(100) ZnCd4S4Te surface (space group Imm2), d_slab = 8.3 Å; GGA-PBEsol; ionization potential 5.14 eV
magnesium zinc oxide (MgZn3O4) (space group I4/mmm), (100) face, d_slab = 10.6 Å; HISS; ionization potential 6.08 eV
scandium palladium phosphide (ScPdP) (space group Pnma), (001) face, d_slab = 3.7 Å; TASK; ionization potential 3.46 eV
Hg3S2Te (space group Cc), (010) surface, 19.4 Å film; r2SCAN meta-GGA; ionization potential 5.39 eV
Cd2SPo (space group I-42d), (110) surface, 8.9 Å film; HSEsol; ionization potential 5.81 eV
Cd5STe4 (space group Imm2), (100) surface, 6.7 Å film; r2SCAN meta-GGA; ionization potential 5.62 eV
potassium gold sulfide (KAuS3) (space group C2/c), (001) face, d_slab = 3.4 Å; r2SCAN+D3(BJ)-ATM; ionization potential 5.24 eV
lithium tin bromide (LiSnBr3) (space group P21/m), (010) face, d_slab = 8.6 Å; optB88-vdW; ionization potential 6.48 eV
scandium indium telluride (ScInTe3) (space group Cmc21), 2D form, 2 ML; HLE17; ionization potential 6.54 eV
sigma-Ni2P2O7 (space group P21/c), (010) surface, 4.9 Å film; BEEF-vdW (remark: not the ground state); ionization potential 7.04 eV
Ra2Sn (space group Fm-3m), (111) surface, 4.9 Å film; HSEsol; ionization potential 2.37 eV
Mg2AgInSe4 (space group Cm), (010) surface, 8.5 Å film; HSE06 hybrid DFT; ionization potential 6.20 eV
cesium thallium chloride (Cs2Tl3Cl5) (space group C2/m), (100) face, d_slab = 20.0 Å; HISS; ionization potential 6.12 eV
GaSF (space group Pnnm), 2D form, 4 ML; HISS; ionization potential 9.89 eV
calcium bismuth oxide (CaBi2O4) (space group R-3m), 2D form, 2 ML; DFT-LDA; ionization potential 4.72 eV
lead tin selenide (Pb4SnSe5) (space group C2/m), (100) face, d_slab = 12.4 Å; GGA-PBEsol; ionization potential 4.55 eV
rubidium nickel chloride (Rb2NiCl5) (space group I4mm), (100) face, d_slab = 14.1 Å; r2SCAN meta-GGA; ionization potential 6.83 eV
InSb3S6 (space group P21/m), sheet, 1 layer; MS0; ionization potential 5.83 eV
Li-Ba-Bi compound LiBaBi (space group P4/nmm), (100) face, d_slab = 10.0 Å; HISS; ionization potential 3.28 eV
(100) Ra2TeF2 surface (space group I4/mmm), d_slab = 8.9 Å; r2SCAN meta-GGA; ionization potential 2.30 eV
(100) Al2BAs3 surface (space group Imm2), d_slab = 11.2 Å; GGA-PBEsol; ionization potential 5.18 eV
PtSSe (space group P-3m1), sheet, 2 layers; rVV10 (remark: doubtful); ionization potential 6.06 eV
KNaMoO2F4 (space group P4/nmm), (100) surface, 9.0 Å film; r2SCAN meta-GGA; ionization potential 7.06 eV
sodium aluminum selenide (NaAlSe2) (space group I-42d), (110) face, d_slab = 7.0 Å; GGA-PBEsol; ionization potential 5.40 eV
scandium selenide (ScSe2) (space group P-1), 2D form, 2 ML; HSE06+D3; ionization potential 6.70 eV
(010) strontium trisulfide surface (space group Aea2), d_slab = 8.1 Å; GGA-PBEsol; ionization potential 5.03 eV
(100) LaBaS2F surface (space group P4/nmm), d_slab = 4.2 Å; HSEsol; ionization potential 5.91 eV
(010) Al2In2AsSb3 surface (space group P1), d_slab = 11.0 Å; GGA-PBEsol; ionization potential 4.75 eV
(100) K5H4F surface (space group Immm), d_slab = 3.9 Å; MGGAC; ionization potential 3.98 eV
ZrSeTe, 2D form; r2SCAN meta-GGA; ionization potential 5.07 eV
rubidium lithium aluminum fluoride (Rb2LiAlF6) (space group P-3m1), (11-20) face, d_slab = 5.9 Å; HLE16; ionization potential 8.96 eV
WMo2S5Te, neutral S vacancy (site 5 of 5) in a sheet, 27-atom cell; r2SCAN meta-GGA (remark: doubtful); ionization potential 5.20 eV